r2SCAN meta-GGA gives tetragonal Hf4ZrMnSb2 in I4/mcm a net magnetization of 0.12 T and a spin polarization of the density of states at the Fermi level of 24 %.
r²SCAN+U gives cubic Ra2CoReO6 in Fm-3m a net magnetization of 0.17 T.
r2SCAN meta-GGA predicts that orthorhombic Ba3MnN4 in Pbca has a net magnetization of 0.074 T and a spin polarization of the density of states at the Fermi level of 100 %.
r²SCAN+U gives Cs3NpF6 in C2/m a net magnetization of 0.18 T.
r²SCAN+U gives orthorhombic Ag2CuF5 in Pbam a net magnetization of 0.24 T and a spin polarization of the density of states at the Fermi level of -100 %.
r2SCAN meta-GGA gives orthorhombic Gd2Al3Ge4 in Cmce a net magnetization of 0.95 T and a spin polarization of the density of states at the Fermi level of 26 %.
r2SCAN meta-GGA predicts that trigonal BaCePt2As2 in P-3m1 has a net magnetization of 0.064 T and a spin polarization of the density of states at the Fermi level of 74 %.
r²SCAN+rVV10 gives monoclinic Rb3La2UTe6 in C2/m a net magnetization of 0.073 T.
r2SCAN meta-GGA gives orthorhombic CeOs2B2 in Fddd a net magnetization of 0.074 T and a spin polarization of the density of states at the Fermi level of 66 %.
r²SCAN+U gives triclinic Ba2UNpO6 in P-1 a net magnetization of 0.34 T.
r²SCAN+rVV10 predicts that Li2YNpCl8 in P2/m has a net magnetization of 0.15 T.
r2SCAN meta-GGA gives orthorhombic TiAg2Zn4 in Cmmm a net magnetization of 0.11 T and a spin polarization of the density of states at the Fermi level of 13 %.
r2SCAN meta-GGA gives triclinic Nb5O9 in P-1 a net magnetization of 0.068 T and a spin polarization of the density of states at the Fermi level of 68 %.
r2SCAN meta-GGA gives Cr2Ni9Ga in P4/mmm a net magnetization of 0.31 T and a spin polarization of the density of states at the Fermi level of 88 %.
r²SCAN+U gives monoclinic Ni5V2O8(OH)4 in C2/m a net magnetization of 0.32 T.
r2SCAN meta-GGA gives tetragonal TiFe6Al in P4/mmm a net magnetization of 1.54 T and a spin polarization of the density of states at the Fermi level of -49 %.
r2SCAN meta-GGA gives orthorhombic V14WFe in Cmmm a net magnetization of 0.11 T and a spin polarization of the density of states at the Fermi level of -7 %.
r2SCAN meta-GGA gives NaPt3O6 in Cmmm a net magnetization of 0.063 T and a spin polarization of the density of states at the Fermi level of -51 %.
r2SCAN meta-GGA predicts that triclinic Ni7Ir2Cu2 in P-1 has a net magnetization of 0.60 T and a spin polarization of the density of states at the Fermi level of -54 %.
r2SCAN meta-GGA gives Ba4MgZn in P4/mmm a net magnetization of 0.001 T and a spin polarization of the density of states at the Fermi level of 12 %.
r²SCAN+rVV10 predicts that rhombohedral Ba2Ni2Rh in R-3m has a net magnetization of 0.063 T and a spin polarization of the density of states at the Fermi level of -12 %.
r2SCAN meta-GGA predicts that Sr11Mg2Si10 in C2/m has a net magnetization of 0.016 T and a spin polarization of the density of states at the Fermi level of -22 %.
r²SCAN+U predicts that rhombohedral K2MnU3O11 in R-3c has a net magnetization of 0.23 T.
r2SCAN meta-GGA predicts that CrAu7 in Fm-3m has a net magnetization of 0.38 T and a spin polarization of the density of states at the Fermi level of -23 %.
r2SCAN meta-GGA predicts that monoclinic Ni8Pt2Ge in C2/m has a net magnetization of 0.45 T and a spin polarization of the density of states at the Fermi level of -62 %.
r²SCAN+rVV10 predicts that cubic Pu3Sb in Pm-3m has a net magnetization of 2.04 T and a spin polarization of the density of states at the Fermi level of 86 %.
r2SCAN meta-GGA gives Co3Ni2Ir4 in C2/m a net magnetization of 0.95 T and a spin polarization of the density of states at the Fermi level of -22 %.
r2SCAN meta-GGA gives rhombohedral Ag2CdPuO6 in R-3 a net magnetization of 0.17 T and a spin polarization of the density of states at the Fermi level of -63 %.
r2SCAN meta-GGA predicts that monoclinic Cr2V4Se9 in C2/c has a net magnetization of 0.54 T and a spin polarization of the density of states at the Fermi level of 99 %.
r2SCAN meta-GGA predicts that cubic AlMo4Se8 in F-43m has a net magnetization of 0.043 T.
r2SCAN meta-GGA gives ScNbCo2 in P4/mmm a net magnetization of 0.41 T and a spin polarization of the density of states at the Fermi level of 70 %.
r²SCAN+U gives triclinic Na5W14O44 in P-1 a net magnetization of 0.014 T and a spin polarization of the density of states at the Fermi level of 88 %.